* IrHgIn3 in Pm-3m, (310) surface: DFT (r2SCAN) work function Φ 4.09 eV
* Sr2PdGa3 intermetallic in P6/mmm, hexagonal, (20-21) surface plane: DFT (r2SCAN) work function Φ 3.46 eV
* magnesium rhodium phosphide MgRh2P in Cmcm, orthorhombic, (021) surface plane: DFT (r2SCAN) work function Φ 4.45 eV
* MnPt8 intermetallic in I4/mmm, tetragonal, (411) surface plane: DFT (r2SCAN) work function Φ 5.37 eV